DFT results

According to HSE06 hybrid DFT, Nb on Hf's site next to interstitial H in monoclinic HfO2 (space group P21/c) (charge +1, spin 1/2, about C1 symmetry) has a net spin on all the H atoms of 0.02 electrons, a net spin on all the Hf atoms of 0.03 electrons, a net spin on all the Nb atoms of 0.77 electrons and a net spin on all the O atoms of 0.19 electrons.